{"compound": "SiO2/Si(001) interface at a compressive biaxial strain of 1.5%", "system": "O atom (bonded to 2 Si at 1.59 Å with an angle of 164°; 5.7 Å from the defect's centre; 5.9 Å into the amorphous SiO2 from the other interface) at interstitial H (charge +1; 4.8 Å into the amorphous SiO2 from the interface) in a stack", "method": "r2SCAN ΔSCF on HSE06 geometries", "remark": "atoms' shifts narrowly missed their lab check; one small model of the interface", "core-level O 1s binding-energy shift (relative to the mean line inside the amorphous SiO2 without the defect) [eV]": 0.49}
{"compound": "GaP(110) surface without adsorbates", "system": "reaction Be (adatom) + Ga (top layer) → Be (top layer) + Ga (adatom) (an adatom's exchange into the top layer), cell cross-section 1.25 nm² parallel to the surface", "method": "ωB97M-V//r2SCAN+rVV10", "remark": "not checked against measurements", "reaction energy [eV]": -1.31}
{"compound": "Al1 N1", "system": "B_Al-V_N complex, charge +2, spin 1/2, about Cs symmetry, nucleus: N with 4 Al at 1.84 to 1.91 Å, 1.84 Å from the atom with the most spin, mean of 2 alike", "method": "DFT-HSE06", "net p spin on the atom (in its PAW sphere) [electrons]": 0.019}
{"compound": "the gas-phase protolysis Ti(N(CH3)2)4 + (CH3)3CNH2 → Ti((CH3)3CNH)(N(CH3)2)3 + HN(CH3)2", "method": "r2SCAN-D4//ωB97X-D3(BJ)", "remark": "the same calculation in ωB97M-V missed its lab check on activation energies", "activation enthalpy at 298 K (from separated reactants, singlet path) [kJ/mol]": 42.1}
{"compound": "clean silver (111) surface", "system": "ordered monolayer of the alcohol C10H5F17O (R-OH → RO* + ½ H2, R = 1H,1H,2H,2H-perfluorodecyl)", "method": "r2SCAN+rVV10 on rev-vdW-DF2 geometries", "remark": "not checked against measurements; a small difference, which magnifies errors", "reaction energy per added molecule (on going from 2.32 to 2.78 per nm², negative if favourable) [eV]": -0.9, "reaction energy per added molecule (on going from 2.78 to 3.47 per nm², negative if favourable) [eV]": -0.6}
{"compound": "Pd2 Si1", "space_group": "P-62m", "system": "Be_Pd defect, energetically preferred site among the inequivalent ones", "method": "DFT-r2SCAN", "Bader charge of Be [e]": 1.53, "magnetic moment of Be [μB]": 0, "relaxation volume [Å³]": -2.1, "shortest Be-Si distance [Å]": 2.47, "shortest Be-Pd distance [Å]": 2.57}
{"compound": "c-BN", "system": "Pt_i defect", "method": "DFT-HSE06", "remark": "this charge state isn't settled", "distance from the Pt atom to its nearest neighbour, N (charge +3) [Å]": 1.85}
{"compound": "amorphous indium gallium zinc oxide with an atomic ratio of In:Ga:Zn = 1:4:1", "system": "O atom (bonded to 1 In and 2 Ga; 3.27 Å from the defect) at an O vacancy (charge 0; the missing O was bonded to 1 In, 1 Ga and 2 Zn; nearest metals Zn at 1.7 Å, In at 1.7 Å, Zn at 1.8 Å, Ga at 2.4 Å and Ga at 3.6 Å)", "method": "HSE06 on r2SCAN geometries", "remark": "such values missed their lab check; a learned potential made the glass", "quadrupole coupling C_Q of ¹⁷O [MHz]": 5.44}
{"compound": "a-InGaO (In:Ga = 1:5)", "system": "O atom (bonded to 1 In and 2 Ga at 1.81 to 2.31 Å), undefected host, quenched structure no. 6", "method": "r2SCAN with semicore states", "remark": "such values missed their lab check; a learned potential made the glass", "quadrupole coupling C_Q of ¹⁷O [MHz]": 4.92}
{"compound": "Ru(acac)2(CO)2* → Ru(acac)(CO)2* + acac* (acac = acetylacetonate) on Ru(0001) with a preadsorbed NH layer of 3.8 per nm²", "system": "1.59 nm² cell, acac: acetylacetonate", "method": "optB88-vdW//rev-vdW-DF2", "remark": "the same calculation in rev-vdW-DF2 missed its lab check on clean surfaces' barriers; DFT didn't follow the whole path", "activation barrier from the adsorbed reactant [eV]": 0.75}
{"compound": "InGaZnO4", "system": "recoiling O atom, layered, Ga/Zn-ordered structure, axes b < a < c, bonded to 3 In and 1 Zn, 182-atom cell at 0 K, kicked along [0.54 -0.85 1], 38° from pointing at a bonded neighbour, on a line that passes 0.7 Å from the O atom 4.7 Å ahead, one trajectory after a recoil of 18.8 eV", "method": "r2SCAN molecular dynamics", "remark": "may be off, as a trajectory didn't conserve energy well", "kinetic energy of the struck atom (at 2.99 fs) [eV]": 17.25, "kinetic energy of the struck atom (at 3.74 fs) [eV]": 16.34, "kinetic energy of the struck atom (at 6.04 fs) [eV]": 12.54, "kinetic energy of the struck atom (at 8.54 fs) [eV]": 9.40, "kinetic energy of the struck atom (at 12.49 fs) [eV]": 9.27, "kinetic energy of the struck atom (at 18.91 fs) [eV]": 7.27}
{"compound": "Mg1 O1", "system": "Pt_i diffusion, path: the lowest for long-range travel, charge 0", "method": "DFT-PBEsol", "remark": "not checked against measurements", "lowest principal value of the saddle's elastic dipole less the ground state's orientation average (positive if it expands the crystal) [eV]": -4.9, "middle principal value of the saddle's elastic dipole less the ground state's orientation average (positive if it expands the crystal) [eV]": -0.2, "highest principal value of the saddle's elastic dipole less the ground state's orientation average (positive if it expands the crystal) [eV]": 6.1}
{"compound": "alpha-Al2O3", "space_group": "R-3c", "system": "Cl on O's site next to Mg on Al's site, charge +1, spin 1/2, about C1 symmetry, nucleus: Al with 5 O at 1.77 to 2.02 Å and 1 Cl at 2.26 Å, 2.02 Å from the atom with the most spin", "method": "DFT-HSE06", "remark": "this charge is never the stable one; the sign means little, as η is near 1", "quadrupole coupling eQVzz/h of ²⁷Al [MHz]": -5.70, "field-gradient asymmetry η": 0.90}
{"compound": "amorphous SiO2 terminated with free OH groups at 1.4 per nm²", "system": "etch step (*O)2SiF2 + HF(g) + NH3(g) → (*O)SiF3 + *OH + NH3(g) (HF breaking the Si-O back bond, with NH3 as the proton's relay; once the site has reacted with 1 HF), attack on the 1.60 Å bond of the Si with pre-reaction bonds to F (1.58, 1.58 Å) and O (1.59, 1.60 Å), in a cell of 1.45 nm²", "method": "HSE06-D3(BJ)//r2SCAN+rVV10 with a ωB97M-V cluster correction", "remark": "r2SCAN+rVV10 missed its lab check on barriers; a better way to the gas may need less; a higher saddle may lie on the way; no saddle was found; one patch of a glass that a learned potential made; one site of one small amorphous model; the surface is metastable, as it has a lower form", "activation barrier (from the start of the path) [eV]": 1.02}
{"compound": "gas-phase reaction RuH2Cl2 + H2 → RuH3Cl + HCl", "method": "PW6B95-D3(BJ) on a saddle from the learned potential OrbMol-v2", "remark": "not checked against measurements; DFT didn't confirm this saddle", "transition-state electronic energy relative to the separated reactants (triplet path) [kJ/mol]": 184.0}
{"compound": "hexagonal La2O3", "space_group": "P-3m1", "system": "Co on La's site, charge +2, spin 3, about Cs symmetry, nucleus: La with 7 O at 2.32 to 2.69 Å, 5.98 Å from the atom with the most spin", "method": "DD-PBE0 on HSE06 geometries", "remark": "hardly checked against measurements for such a metal; a lower, rearranged state exists; the isotropic part lacks core polarization", "isotropic ¹³⁹La hyperfine coupling a [MHz]": -0.43, "axial ¹³⁹La hyperfine coupling b (A∥ = a + 2b) [MHz]": 4.77}
{"compound": "monolayer MoS2, with one top S in 16 missing", "system": "etch step COF2(g) → COF (near the surface, with no covalent bond to it) + F (on 3 Mo) (COF2 breaking its C-F bond), 1.40 nm² cell", "method": "RPBE//r2SCAN+rVV10", "remark": "not checked against measurements", "activation barrier (from the adsorbed state) [eV]": 1.86, "transition-state energy (relative to the separated reactants) [eV]": 1.99, "reverse barrier [eV]": 0.42, "overall barrier (largest rise from any state to a later one) [eV]": 1.99}
{"compound": "beta-Ga2O3", "space_group": "C2/m", "system": "S_O-V_Ga complex, lowest-energy structure taken separately for each charge", "method": "DFT-HSE06", "remark": "not checked against measurements", "change in formation energy at a hydrostatic volume change of -1.5% (charge -3, Fermi level at the valence band top) [meV]": 129, "change in formation energy at a hydrostatic volume change of +1.5% (charge -3, Fermi level at the valence band top) [meV]": -144, "change in formation energy at -2% biaxial strain in the (001) plane (charge -3, Fermi level at the valence band top) [meV]": -189, "change in formation energy at +2% biaxial strain in the (001) plane (charge -3, Fermi level at the valence band top) [meV]": -263, "change in formation energy at -1% strain under uniaxial stress along [100] (charge -3, Fermi level at the valence band top) [meV]": 52, "change in formation energy at +1% strain under uniaxial stress along [100] (charge -3, Fermi level at the valence band top) [meV]": -67}
{"compound": "RuH(PF3)2 adsorbed on Ru/Si-terminated CsCl-type RuSi(110) precovered with 12.3 Si per nm²", "system": "0.97 nm² cell", "method": "rev-vdW-DF2", "remark": "the surface itself rearranges", "net Bader charge on the adsorbate [e]": -0.66, "work function change on adsorption [eV]": 0.30, "highest harmonic wavenumber of the adsorbate [cm-1]": 1695}
{"compound": "clean titanium (0001) surface", "system": "ordered monolayer of the phosphonic acid C10H6F17O3P (R-PO(OH)2 → RPO3H* + ½ H2, R = 1H,1H,2H,2H-perfluorodecyl), grafting density 3.37 molecules/nm², 1 per simulation cell", "method": "rev-vdW-DF2", "remark": "this kind of calculation missed its lab check; r2SCAN+rVV10's magnetism here may be an artefact; a packing with broken molecules is lower, so the layer may not last; without spin, though the layer may be magnetic", "monolayer thickness (from the uncoated surface's top atom to the molecules', not counting H) [Å]": 14.3}
{"compound": "reaction Co(tmeda)Cl2* → Co(CH3N(CH2)CH2CH2N(CH3)CH3)Cl2* + H* on Si-terminated CoSi2(111) precovered with 8.1 Cl per nm²", "system": "1.49 nm² cell, tmeda: tetramethylethylenediamine", "method": "harmonic transition-state theory on r2SCAN+rVV10//rev-vdW-DF2", "remark": "the same calculation in rev-vdW-DF2 missed its lab check on clean surfaces' barriers; the barrier may be far too high, as the path may not begin at the reactant's lowest pose; the surface itself rearranges; may be too fast, as any rise to the separated fragments isn't counted", "log10 of the reaction probability per collision from the gas (300 °C, if the layer doesn't block it)": -23.3}
{"compound": "reaction 1/2 [ScCl3]2(g) + 5/2 SiH3CH3(g) → ScSi(s) + 3/2 SiCl2(g) + 5/2 H2(g) + 5/2 CH4(g)", "method": "rev-vdW-DF2", "remark": "this method missed its lab check, putting depositions too far uphill", "electronic reaction energy [eV]": 2.47, "reaction free energy with each gas at 1 bar (200 °C) [eV]": 0.57, "reaction free energy with each gas at 1 bar (300 °C) [eV]": 0.19, "reaction free energy with each gas at 1 bar (400 °C) [eV]": -0.20}
{"compound": "0.25 ML O(fcc)/Pt(111)-(2×2)", "system": "Ru atom (in C9H9O3Ru; bonded to 7 C, and to Pt of the surface) of the adsorbed product of the step Ru(dmbd)(CO)3 → C9H9O3Ru* + H* (Ru(dmbd)(CO)3 dissociates at a C-H bond of one of the diene's methyls; dmbd = 2,3-dimethylbutadiene), adsorbed at an areal density of 0.94/nm²", "method": "RPBE ΔSCF on r2SCAN+rVV10 geometries", "remark": "not checked against measurements; the program warned about the relaxation's electronic state; the product may have lower forms; less sure for a transition metal in a compound", "core-level Ru 3d5/2 binding-energy shift (relative to Ru bonded to 7 C in gaseous Ru(dmbd)(CO)3, after adding the adsorbate-free surface's work function) [eV]": -1.16}
{"compound": "cubic diamond (C)", "system": "Mo_C defect, charge 0, spin 1, about Td symmetry, nucleus: C with 3 C at 1.50 Å and 1 Mo at 1.86 Å, 1.86 Å from the atom with the most spin, mean of 4 alike", "method": "PBEsol on HSE06 geometries", "isotropic ¹³C hyperfine coupling a [MHz]": -10.4, "axial ¹³C hyperfine coupling b (A∥ = a + 2b) [MHz]": 0.33, "net spin on the atom (in its Voronoi cell) [electrons]": 0.042}